- Cr2NiSe4 in C2/m, No. 12, absolute temperature 300 K: r2SCAN meta-GGA median mean free path Λ of thermal energy carriers 19 nm, median heat-carrier speed 2.4 km s⁻¹, median heat-carrier lifetime 7.9 ps
- CuNa2P in Cmcm, No. 63: r2SCAN meta-GGA αe 0.683, electron polaron binding energy 19 meV, conduction-band polaron mass 0.30 mₑ, dimensionless Fröhlich hole–phonon coupling constant 0.926, binding energy E_pol of a hole polaron 25 meV, hole effective mass including the polaron correction 0.82 mₑ
- HgP2 in R3m, No. 160: r2SCAN with spin–orbit coupling (remark: The undoped crystal's own electrons and holes change the coefficient by 10 μV/K or more up to 10¹⁸ per cm³ at 600 K and up to 10¹⁹ at 900 K, and the second set's often at heavier doping and lower temperature too. Those values, of which some even have their sign reversed, hang on the gap, and on giving electrons and holes the same relaxation time. r2SCAN usually makes a gap too narrow. HSE06 gives these bands a gap of 0.66 eV) intrinsic electron or hole concentration at 600 K 3.6e+17 per cm³, intrinsic electron or hole concentration at 900 K 5.9e+18 per cm³
- CuZn2GaTe4 in I-42m: r2SCAN+rVV10 and r2SCAN (remark: signs depend on the cell's orientation) piezoelectric strain coefficient d14 -1.9 pC/N, piezoelectric strain coefficient d36 -1.8 pC/N